Calculated properties

DFT (r2SCAN) gives Ir2SbAsTe2 [P21, no. 4] a K0 of 141 GPa. r²SCAN+U+rVV10 gives molybdenum(II) chloride [C2/m, no. 12] an energy gain of the FM state over the most stable alternative spin configuration of -486.7 meV per magnetic atom. G₀W₀@r²SCAN predicts that Ga2B3P5O20 [C2, no. 5] has a calculated difference between the direct and fundamental G0W0 band gaps without excitonic effects of 0.04 eV. hybrid DFT (HSE06) predicts that Mg3As2Cl12 [P3, no. 143] has a calculated band gap of 5.10 eV.